First-principles data

We ran r²SCAN on Sn$_3$Ge$_3$SeS$_3$Te$_2$ in #8 (remark: doubtful: it includes the strain energy of another functional's geometry) and found that its energy of mixing from Sn3Ge3Se4Te2 and Sn3Ge3S4Te2 in the Cm structure is 5.481 meV/atom.